First-principles data

According to DFT-r2SCAN, Cd substituting for Ag in Ca4Ag2ZnGa in R-3m (1 in 8) has a substitution energy of -0.25 eV.
According to DFT-r2SCAN, L21 AlPd₂Sc has a lattice constant a of 6.343 Å.
At the DFT-PBEsol level, Mo substituting for Fe in Nb2V3Fe in R-3m (1 in 4) shows a substitution energy of 0.32 eV.
According to DFT-r2SCAN, the (110) face of SSb₄Sc₅ in I4/mmm (film thickness 11.4 Å) has a surface energy of 0.48 J/m².
At the DFT-PBEsol level, the (112̄0) face of Pb₃S₃SeSn in R3m (film thickness 6.3 Å) (remark: doubtful: the cell's symmetry or starting geometry may have kept it from a lower structure) shows an ionization potential of 4.31 eV.
According to DFT-PBEsol, the (010) face of Ge₂La₂Pd in C2/m (film thickness 4.4 Å) has a density of states within about 0.2 eV of the Fermi level of 0.658 states/eV per atom.
According to v2-sregTM, a neutral vacant P site in Li₂Na₂P₂Sr in R3̄m (49-site supercell) (remark: doubtful) has a net spin moment of the cell of 0.250 μB and a largest spin moment on one atom of 0.005 μB.
According to DFT-PBEsol, ordered K₀.₂₅Na₀.₇₅HS in P1 has an onset of strong absorption (10 per μm) of 5.051 eV, a reflectance at 589 nm of 7.749 %, a refractive index at 589 nm of 1.772, an extinction coefficient at 589 nm of 0.000, a refractive index at 193 nm of 2.018 and an extinction coefficient at 193 nm of 0.901.
According to r2SCAN+rVV10, the (10-10) surface of TaCrN in P31m (8.7 Å film) (remark: doubtful: the run may have ended in a false, metastable or unconverged electronic or spin state) has a net magnetic moment of 0.68 μB per atom.
At the DFT-r2SCAN level, the (110) face of CoV in Pm3̄m (film thickness 10.1 Å) (remark: doubtful) shows a net magnetic moment of 0.50 μB per atom.
According to mBEEF, O₂SSc₆Zr₃ in C2/m has a volume of 19.2 Å³ per atom.
According to DFT-r2SCAN, Re₅Ta₂ in C2/m has a formation energy of -0.10 eV per atom.
At the DFT-HSE06 level, ordered Hg₀.₈Zn₀.₂S in I4̄m2 shows a computed band gap of 0.82 eV.
According to HSEsol, tetragonal AlPt₃ in P4/mbm has a density of states within about 0.4 eV of the Fermi level of 0.390 states/eV per atom.
According to DFT-HSE06, the (101) surface of Rh4Ni in I4/m (9.4 Å film) has a computed band gap of 0.00 eV.
At the r2SCAN+D4+SOC level, neutral antisite Mg on the Cu sublattice in CuMgSb in Cmc2₁ (24-site supercell) shows a density of states within about 0.4 eV of the Fermi level of 0.179 states/eV per atom.